Computed values

crystal, symmetry, system, method, remark, result
ordered Sn0.75Si0.25O2, P2/m, -, GGA-PBE, -, D_calc 6.210 g/cc; ⟨dNN⟩ 1.959 angstrom; unit-cell parameter a 4.656 angstrom; cell length b 3.127 angstrom; lattice parameter c 9.407 angstrom; lattice angle β of the conventional cell 91.13 degrees
ordered HgSe0.75S0.25, P-43m, -, GGA-PBEsol, -, unit-cell parameter a 6.081 angstrom; D_calc 7.911 g/cc; ⟨dNN⟩ 2.600 angstrom; d_min(S–first shell) 2.567 angstrom; longest S–neighbour distance in the first coordination sphere 2.567 angstrom
Fe3PbSn, R-3m, +3.6% [0001]/[1-100] shear strain, GGA-PBE, -, net spin moment 1.28 μB/atom
LaMnGa2, P4/mmm, biaxially strained by +2.4% in the (001) plane, GGA-PBEsol, -, strain perpendicular to the (001) plane -1.583 %
Bi2AlN3, P-3m1, at 3 gigapascals, GGA-PBE, -, N(E) within ~0.2 eV of EF 0.162 states/eV per atom
ordered HgS0.5Se0.25Te0.25, P3m1, P3m1 atomic arrangement with 40% mixed pairs, GGA-PBE, -, unit-cell parameter a 4.400 angstrom; lattice parameter c 14.48 angstrom; D_calc 7.340 g/cc; ⟨dNN⟩ 2.649 angstrom
ordered Ba0.5Sr0.5HfO3, P4/mmm, biaxially strained by +2% in the (001) plane, GGA-PBE, doubtful, direction-averaged hole mass mh (harmonic mean) 1.304 mₑ; ΔE vs. the undeformed cell 12.33 meV atom⁻¹
NiCu2Zn, P4/mmm, uniaxial strain ∥ [110]: +1.6%, CHGNet 0.3.0 (machine-learned potential), -, ΔE vs. the undeformed cell 1.104 meV atom⁻¹; stress along the uniaxial loading direction (positive for tension) 1.762 GPa
TaNbC, P3m1, uniaxial strain ∥ [1-100]: +2%, GGA-PBE, -, N(E) within ~0.2 eV of EF 0.308 states/eV per atom; mean magnitude of the group velocity on the Fermi surface 3.229 10⁵ m/s
Na2FeGeO4, Pmn2_1, -, PBE+U, -, largest local spin magnetic moment μ_spin 3.710 μ_B
MgZnS10, C2/m, -, GLLB-SC, -, calculated smallest direct gap 2.095 eV
Ga8Se5S3, P3m1, -, r²SCAN+D3(BJ)-ATM, doubtful: it includes the strain energy of another functional's geometry, formation energy per atom -0.72 eV atom⁻¹